Calculated properties

Compound & Space group & Functional & Remark & Formation energy from the elements [eV atom⁻¹] \\
\hline
GaAl3SbAs3 & P3m1 & DFT (LDA) & - & -0.31 \\
Ta$_{3}$AsP$_{2}$ & Fdd2, orthorhombic & DFT (LDA) & doubtful: it includes the strain energy of another functional's geometry & -0.86 \\
BiAu$_{2}$LiCl$_{6}$ & R-3, rhombohedral & DFT (LDA) & doubtful: it includes the strain energy of another functional's geometry & -0.84 \\
Ru2Si3 & P63/mmc & hybrid DFT (HSE06) & - & -0.38 \\